Computed values

ZnSnAs2 (space group Ama2) by DFT (LDA) (remark: doubtful: it includes the strain energy of another functional's geometry) → energy relative to the I$\bar{4}$2d ordering 18.48 meV atom⁻¹
magnesium germanide (space group P$\bar{6}$2m) by DFT (LDA) → volume 19 Å^3/atom